First-principles data

According to rev-vdW-DF2, the band of the O-H stretch of OH bonded to Ru (one mode per cell) at the reacting site after the step O-Ru(C5H5)(CO)2* + H2O → O-Ru(OH)(CO)2* + CpH (earlier: RuCpEt(CO)2 binds at O-H and loses Et as C2H6) on SiO2(101) (α-cristobalite, 4.9 single silanols/nm²) (in-plane cell area of 1.6 nm²) (remark: such values missed their lab check in r2SCAN+rVV10; the product may have lower forms) has a vibrational frequency in the harmonic approximation of 3685 1/cm.